native tungsten oxide, modeled as amorphous WO3 with 4.1 OH groups per nm², relative to amorphous HfO2 with 6.7 OH groups per nm², initial uptake of MoO2Cl2 with no inhibitor, p_precursor = 10 Pa by transition-state theory on ωB97M-V//r²SCAN+rVV10 (no better than guessing on published processes) (remark: r2SCAN+rVV10 missed its lab check on sticking probabilities; first steps on ideal surfaces, not a film's selectivity; one patch of a glass that a learned potential made; the limits are for a further step that takes 1 s or no time; this approach missed its lab check on selectivity; uptake on oxidised W may be too low) -> lower end of the estimated range of log10 of the oxidised W versus HfO2 uptake-rate ratio at 250 °C -3.1, upper limit of log10 of the uptake rate on oxidised W over that on HfO2 at 250 °C -1.9